1. S in the Σ5 (001) twist grain boundary of BCC Mo, A = 0.99 nm² per solute: DFT (r2SCAN) (remark: not checked against measurements) solute segregation energy at the fracture surface, lowest-energy site of both surfaces, relative to a substitutional site in bulk Mo (negative means attraction to the surface) -5.01 eV